formula	symmetry	system	functional	remark	result
K4AuCl3	Pm-3m, no. 221	S-on-Cl substitution, 1-in-12 replacement	DFT (r2SCAN)	-	cell spin magnetic moment 1 μB; maximum spin magnetic moment on a single atom 0.793 μB
yttrium aluminum monoclinic	P2_1/c, no. 14	neutral vacant Al site (site 2 of 2), periodic cell with 60 atoms	DFT (PBEsol)	-	cell spin magnetic moment 3 μB; maximum spin magnetic moment on a single atom 0.631 μB
barium metatantalate	C2/m, no. 12	W-on-Ta substitution, 1-in-12 replacement	DFT (r2SCAN)	-	cell spin magnetic moment 1 μB
MnCrAlO4 spinel	Imma, no. 74	neutral vacant Mn site, periodic cell with 28 atoms	DFT (r2SCAN)	doubtful: the moment doesn't fit the electron count, so bands are partly filled on this k-mesh	cell spin magnetic moment 4.218 μB; maximum spin magnetic moment on a single atom 4.138 μB
Mg2Ga3AlO8	C2/m	neutral Ga vacancy (6-fold site), 28-atom cell	DFT (PBEsol)	-	cell spin magnetic moment 3 μB; maximum spin magnetic moment on a single atom 0.510 μB
MgCrGaS4	Imma, no. 74	neutral vacant Mg site, periodic cell with 28 atoms	DFT (r2SCAN)	-	cell spin magnetic moment 10 μB; maximum spin magnetic moment on a single atom 2.763 μB
ordered In0.25Al0.75N	Cmmm, no. 65	Cd-on-In substitution, 1-in-4 replacement	LAK	doubtful	cell spin magnetic moment 0.449 μB; maximum spin magnetic moment on a single atom 0.057 μB
Cs3CoH6	Fm-3m, no. 225	neutral vacant Cs site (6-fold site), periodic cell with 30 atoms	vdW-DF2	-	cell spin magnetic moment 1 μB; maximum spin magnetic moment on a single atom 0.412 μB
RbMg4Sb3	R-3m, no. 166	In-on-Mg substitution (4-fold site), 1-in-16 replacement	MS0	doubtful: the moment doesn't fit the electron count, so bands are partly filled on this k-mesh	cell spin magnetic moment 0.556 μB; maximum spin magnetic moment on a single atom 0.092 μB
silicon dioxide	R-3, no. 148	Ga-on-Si substitution, with 16.7% gallium	DFT (r2SCAN)	-	cell spin magnetic moment 1 μB; maximum spin magnetic moment on a single atom 0.321 μB
theta-aluminium oxide	-	W-on-Al substitution (4-fold site), 1-in-12 replacement	DFT (PBEsol)	-	cell spin magnetic moment 3 μB
KNa4CuO2Se	P4/mmm, no. 123	Sb-on-Se substitution, 1-in-4 replacement	LDA+U	doubtful	cell spin magnetic moment 0.333 μB; maximum spin magnetic moment on a single atom 0.195 μB